Computed values

## amorphous InGaZnO4 (cooled at 270 K/ps), Ga atom (neighbours O at 1.81, 1.82, 1.84 and 1.93 Å; nearest metal Ga at 2.90 Å; 2.45 Å from the defect) at interstitial H (charge +1; as a hydroxyl; nearest metals Ga at 2.5 Å, Zn at 2.5 Å, Ga at 2.7 Å, Ga at 3.4 Å and In at 3.4 Å)
LAK on r2SCAN geometries results
remark: such values missed their lab check; a learned potential made the glass
quadrupole coupling C_Q of ⁷¹Ga: 25.5 MHz
field-gradient asymmetry η: 0.56

## a-InGaZnO (In:Ga:Zn = 4:2:3), Ga atom (bonded to 4 O; 3.72 Å from the defect) at interstitial H (charge +1; as a hydroxyl; nearest metals Zn at 2.3 Å, Zn at 2.4 Å, In at 2.7 Å, In at 2.8 Å and Ga at 2.9 Å)
LAK on r2SCAN geometries results
remark: such values missed their lab check; a learned potential made the glass; the structure isn't a minimum in HSE06; includes a lasting rearrangement of the glass
quadrupole coupling C_Q of ⁷¹Ga: -9.6 MHz

## amorphous Ga2O3, Ga atom (bonded to 5 O; 2.43 Å from the defect) at interstitial H (charge +1; as a hydroxyl; nearest metals Ga at 2.3 Å, Ga at 2.4 Å, Ga at 2.5 Å, Ga at 2.7 Å and Ga at 3.1 Å)
LAK on r2SCAN geometries results
remark: such values missed their lab check; a learned potential made the glass
quadrupole coupling C_Q of ⁷¹Ga: 21.5 MHz

## a-InGaZnO (In:Ga:Zn = 1:3:2), Ga atom (bonded to 4 O; 3.60 Å from the defect) at an O vacancy holding two H (charge 0; as two H on metals; the missing O was bonded to 2 In and 1 Ga; nearest metals In at 1.8 Å, Ga at 1.8 Å, In at 2.3 Å, Ga at 3.1 Å and Ga at 3.2 Å)
LAK on r2SCAN geometries results
remark: such values missed their lab check; a learned potential made the glass
quadrupole coupling C_Q of ⁷¹Ga: -15.7 MHz